We ran r2SCAN on tetragonal InAl₂NP₂ (I4̄m2) (sheared by +2.25% between the [100] and [001] axes) (remark: without LO-TO splitting) and found that its highest optical phonon frequency at Γ is 498 1/cm.
We ran HSE06 on orthorhombic LuCoC₂ (Amm2) (sheared by +0.75% between the [001] and [010] axes) (remark: doubtful: the differences between the cells may be largely numerical noise or rounding; without LO-TO splitting) and found that its highest optical phonon frequency at Γ is 1384 1/cm.
When Ag2CdGeSe3Te (Cm) (+0.8% biaxial strain in the (010) plane) is calculated with PBEsol (remark: without LO-TO splitting), the highest optical phonon frequency at Γ is 252 1/cm.
We ran HSE06+D3 on O (P42/mnm) (remark: without LO-TO splitting) and found that its highest optical phonon frequency at Γ is 1734 1/cm.
We ran PBEsol on chalcopyrite magnesium silicon arsenide (remark: without LO-TO splitting) and found that its highest optical phonon frequency at Γ is 389 1/cm.
We ran LDA on Pb2Si3 (R-3m) (remark: without LO-TO splitting) and found that its highest optical phonon frequency at Γ is 470 1/cm.
When tetragonal YAlO₂S (P4mm) is calculated with r2SCAN (remark: without LO-TO splitting), the highest optical phonon frequency at Γ is 631 1/cm.
When monoclinic InGaS₂Se (Cm) (+2.25% (001) biaxial strain, out-of-plane dimension fixed) is calculated with r2SCAN (remark: without LO-TO splitting), the highest optical phonon frequency at Γ is 320 1/cm.
We ran PBEsol on tetragonal Cs₂GeF₂Cl₄ (I4/mmm) (pressure: 2 GPa) (remark: without LO-TO splitting) and found that its highest optical phonon frequency at Γ is 555 1/cm.
We ran HSE06 on cubic TaFeAuAl (F4̄3m) (remark: not the ground state; without LO-TO splitting) and found that its highest optical phonon frequency at Γ is 246 1/cm.
We ran PBEsol on Ag2AlAsS4 (P1) (+2.4% biaxial strain in the (001) plane) (remark: without LO-TO splitting) and found that its highest optical phonon frequency at Γ is 461 1/cm.
When tetragonal LaFeGe₃ (I4mm) (-2.25% (001) biaxial strain, out-of-plane dimension fixed) is calculated with PBEsol (remark: without LO-TO splitting), the highest optical phonon frequency at Γ is 330 1/cm.
When orthorhombic TiTaNb₂ (Pmmm) is calculated with HSE06 (remark: without LO-TO splitting), the highest optical phonon frequency at Γ is 226 1/cm.
When Na2LaSbTe4 (P2/m) is calculated with r2SCAN (remark: without LO-TO splitting), the highest optical phonon frequency at Γ is 162 1/cm.
When trigonal SrMn₂P₂ (P3̄m1) is calculated with PET-OMat-S (machine-learned potential) (remark: without LO-TO splitting), the highest optical phonon frequency at Γ is 379 1/cm.
We ran SG4 on hexagonal TaRuCo (P6₃/mmc) (pressure: 3 GPa) (remark: without LO-TO splitting) and found that its highest optical phonon frequency at Γ is 278 1/cm.
We ran HSE06 on orthorhombic Sr₂CdSb₂ (Cmc2₁) ([001] axis strained uniaxially by -1%) (remark: without LO-TO splitting) and found that its highest optical phonon frequency at Γ is 154 1/cm.
When hexagonal tantalum mononitride (P6̄2m) (pressure: 2 GPa) is calculated with PBEsol (remark: without LO-TO splitting), the highest optical phonon frequency at Γ is 712 1/cm.
We ran PBEsol on Ta2Nb2GeSi (P4mm) (on the lattice of Ta2Zr2GeSi) (remark: without LO-TO splitting) and found that its highest optical phonon frequency at Γ is 352 1/cm.
When rhombohedral CoPt₂Al₄ (R3̄m) is calculated with r2SCAN (remark: without LO-TO splitting), the highest optical phonon frequency at Γ is 350 1/cm.
When LuCuSi (P63mc) is calculated with PBEsol (remark: without LO-TO splitting), the highest optical phonon frequency at Γ is 331 1/cm.
When orthorhombic Cu₅Al (Cmmm) (using the Ni₅Al cell parameters) is calculated with MACE-MPA-0 (machine-learned potential) (remark: without LO-TO splitting), the highest optical phonon frequency at Γ is 344 1/cm.
When Ta3Tl (P4/mmm) (at 4.5 GPa) is calculated with vdW-DF3-opt1 (remark: without LO-TO splitting), the highest optical phonon frequency at Γ is 188 1/cm.
When triclinic copper metavanadate (P1̄) is calculated with r2SCAN (remark: without LO-TO splitting), the highest optical phonon frequency at Γ is 960 1/cm.
When Ba2PbF6 (Immm) (+1.6% biaxial strain in the (010) plane) is calculated with r2SCAN (remark: without LO-TO splitting), the highest optical phonon frequency at Γ is 307 1/cm.
When tetragonal TaAu₂Cu (P4/mmm) is calculated with PET-OMat-S (machine-learned potential) (remark: without LO-TO splitting), the highest optical phonon frequency at Γ is 174 1/cm.
We ran HSE06 on LaSe2 (C2/m) (remark: without LO-TO splitting) and found that its highest optical phonon frequency at Γ is 242 1/cm.
We ran Tersoff (force field) on SiGe7 (P-4m2) (-3% uniaxial strain along [110]) (remark: without LO-TO splitting) and found that its highest optical phonon frequency at Γ is 435 1/cm.
When Ag6Si (C2/m) is calculated with r2SCAN (remark: without LO-TO splitting), the highest optical phonon frequency at Γ is 263 1/cm.
When rhombohedral Na₂LiAg₃C₆ (R32) ([112̄0] axis strained uniaxially by +1.5%) is calculated with PBEsol (remark: without LO-TO splitting), the highest optical phonon frequency at Γ is 1977 1/cm.
When tetragonal magnesium selenate (I4̄) (-0.75% (001) biaxial strain) is calculated with r2SCAN (remark: without LO-TO splitting), the highest optical phonon frequency at Γ is 914 1/cm.
When tetragonal Zr₂VMoGa₂ (P4̄m2) is calculated with PET-OMat-S (machine-learned potential) (remark: without LO-TO splitting), the highest optical phonon frequency at Γ is 250 1/cm.